Task: estimate the WC result for a Bi_Sn center in Sr2ZrSnO6 (P21/c) (substituted fraction x = 1/4) (remark: doubtful).
Answer: net spin moment of the cell 0.109 μB and largest spin moment on one atom 0.020 μB

Task: estimate the DFT (LDA) result for a Bi_Sn center in La2SnO5 (Pbam) (substituted fraction x = 1/4) (remark: doubtful).
Answer: net spin moment of the cell 0.003 μB and largest spin moment on one atom 0.000 μB

Task: estimate the TM result for a neutral He interstitial in LiSrCuF6 (P312) (27-atom cell).
Answer: net spin moment of the cell 6 μB and largest spin moment on one atom 1.148 μB

Q: What does HISS give for a Cd_Sc center in UScS3 (Cmcm) (substituted fraction x = 1/6)?
A: The net spin moment of the cell is 16.5 μB and the largest spin moment on one atom is 2.509 μB.

Task: estimate the HLE17 result for Sb substituting for Ca in Ca4Al6O13 (I-43m) (1 in 8).
Answer: net spin moment of the cell 1 μB and largest spin moment on one atom 0.381 μB

Q: What does DFT (LDA) give for a La_Nb center in trigonal LiNbO3 (substituted fraction x = 1/8)?
A: The net spin moment of the cell is 2 μB and the largest spin moment on one atom is 0.449 μB.

Task: estimate the DFT (PBEsol) result for a neutral P vacancy (next to 4 Al) in In2Al5P2As5 (Cm) (42-atom cell) (remark: doubtful).
Answer: net spin moment of the cell 0.500 μB and largest spin moment on one atom 0.052 μB

Q: What does r2SCAN+D3(BJ) give for a Bi_Te center (next to 4 Cd) in Mg3Cd3Se4Te2 (P3m1) (substituted fraction x = 1/8) (remark: doubtful: the moment doesn't fit the electron count, so bands are partly filled on this k-mesh)?
A: The net spin moment of the cell is 0.771 μB and the largest spin moment on one atom is 0.234 μB.

Task: estimate the BEEF-vdW result for a Na_Ca center in CsCaHF2 (P4/mmm) (substituted fraction x = 1/6).
Answer: net spin moment of the cell 0.998 μB and largest spin moment on one atom 0.104 μB

Task: estimate the DFT (PBEsol) result for Cu substituting for Zn in CsAuZnTe2 (C2/m) (1 in 6) (remark: doubtful: the moment doesn't fit the electron count, so bands are partly filled on this k-mesh).
Answer: net spin moment of the cell 0.668 μB and largest spin moment on one atom 0.114 μB

Task: estimate the DFT (PBEsol) result for a Cl_O center (next to 3 Ca and 3 Cd) in Ca2CdO3 (P-3m1) (substituted fraction x = 1/12) (remark: doubtful: the moment doesn't fit the electron count, so bands are partly filled on this k-mesh).
Answer: net spin moment of the cell 0.550 μB and largest spin moment on one atom 0.061 μB

Task: estimate the DFT (LDA) result for an Ir_Pd center in SrPdF5 (C2/c) (substituted fraction x = 1/4).
Answer: net spin moment of the cell 1 μB and largest spin moment on one atom 0.426 μB

Task: estimate the DFT (PBEsol) result for a neutral Cl_i center in K2NaMnCl6 (I4/m) (30 atoms per supercell) (remark: doubtful: this method may have relaxed the cell to another structure than the given one).
Answer: net spin moment of the cell 11 μB

Task: estimate the DFT (r2SCAN) result for a Cu_Mn center in MnSnF6 (P-1) (substituted fraction x = 1/4).
Answer: net spin moment of the cell 4 μB and largest spin moment on one atom 4.421 μB

Task: estimate the r2SCAN+rVV10 result for a La_Ba center in LiBaP (P-6m2) (substituted fraction x = 1/8) (remark: doubtful: the moment doesn't fit the electron count, so bands are partly filled on this k-mesh).
Answer: net spin moment of the cell 0.800 μB and largest spin moment on one atom 0.146 μB

Task: estimate the WC result for a neutral V_Fe center in Ba3MgFe2O9 (P-3m1) (30 atoms per supercell).
Answer: net spin moment of the cell 2 μB and largest spin moment on one atom 2.275 μB

Task: estimate the DFT (r2SCAN) result for Ta substituting for Lu in scheelite-type LuVO4 (I41/a) (1 in 4).
Answer: net spin moment of the cell 2 μB and largest spin moment on one atom 0.686 μB

Task: estimate the BEEF-vdW result for a neutral V_N center in CaMn2NAs (Cmcm) (30 atoms per supercell) (remark: doubtful).
Answer: net spin moment of the cell 0.003 μB and largest spin moment on one atom 3.765 μB

Task: estimate the DFT (r2SCAN) result for a neutral V_Tl center in K2TlInO4 (P2/m) (32 atoms per supercell).
Answer: net spin moment of the cell 3 μB and largest spin moment on one atom 0.467 μB

Q: What does optB88-vdW give for a Cd_Y center in YAP (YAlO3) (substituted fraction x = 1/8)?
A: The net spin moment of the cell is 0.943 μB and the largest spin moment on one atom is 0.099 μB.

Q: What does DFT (PBEsol) give for a Si_O center in tetragonal BaO2 (I4/mmm) (substituted fraction x = 1/16)?
A: The net spin moment of the cell is 2 μB and the largest spin moment on one atom is 0.182 μB.

Q: What does DFT (r2SCAN) give for an In_Cd center (site 1 of 3) in Cd3ZnTe4 (Pm) (substituted fraction x = 1/12) (remark: doubtful: the moment doesn't fit the electron count, so bands are partly filled on this k-mesh)?
A: The net spin moment of the cell is 0.750 μB and the largest spin moment on one atom is 0.162 μB.

Q: What does DFT (r2SCAN) give for N substituting for O (site 2 of 4) in Ba2CoSi2O7 (C2/c) (1 in 28)?
A: The net spin moment of the cell is 13 μB and the largest spin moment on one atom is 2.737 μB.

Task: estimate the DFT (LDA) result for an As_Te center (site 1 of 7) in W4STe7 (P3m1) (substituted fraction x = 1/28) (remark: doubtful).
Answer: net spin moment of the cell 0.326 μB and largest spin moment on one atom 0.053 μB